Computed values

With PBEsol+SOC, we obtain for Rh₃NiGa₂ (space group No. 164) a magnetic moment per atom of 0.20 μB/atom. With r2SCAN meta-GGA, we obtain for ZnRhF₆ (space group No. 148) (ε_biax = +0.8% in the (0001) plane) a magnetic moment per atom of 0.12 μB/atom. With AM05, we obtain for MgPt₂Ni (space group No. 65) (+4.5% shear deformation between [010] and [100]) a magnetic moment per atom of 0.00 μB/atom. Calculations on CuCrSe₂ (space group No. 160) with v2-sregTM yield a magnetic moment per atom of 0.75 μB/atom. Calculations on MnAgZnIn (space group No. 99) (uniaxially strained by -1.5% along [110]) with r2SCAN meta-GGA yield a magnetic moment per atom of 0.88 μB/atom. Calculations on LaMn2Ga2 (space group I4/mmm) with DFT-LDA (remark: not the ground state) yield a magnetic moment per atom of 1.40 μB/atom. With r2SCAN+rVV10, we obtain for FeBr₄ (space group No. 65) (remark: doubtful: it relaxed to a cell whose proportions differ from the given one's by over 8%) a magnetic moment per atom of 0.00 μB/atom. Calculations on MgCdVO₄ (space group No. 8) with r2SCAN meta-GGA yield a magnetic moment per atom of 0.14 μB/atom. Calculations on Fe₇Ga (space group No. 139) ((110) in-plane biaxial strain of +3%, no out-of-plane cell relaxation) with HSE06 hybrid DFT yield a magnetic moment per atom of 2.59 μB/atom. With r2SCAN meta-GGA, we obtain for WFe₄ (space group No. 139) a magnetic moment per atom of 1.80 μB/atom. Calculations on Li3CoO4 (space group Cmmm) (on the lattice of Li3IrO4) with r2SCAN meta-GGA yield a magnetic moment per atom of 0.25 μB/atom. Calculations on SrRuO₄F (space group No. 12) (same cell size and shape as CaRuO₄F) with HISS yield a magnetic moment per atom of 0.14 μB/atom.